## Au2CS3 (P21/m)
LDA results
density of states within about 0.4 eV of the Fermi level: 0.110 states/eV per atom

## CaCu2Se2 (P-3m1)
PBEsol results
remark: without LO-TO splitting
top optical phonon: 217 cm-1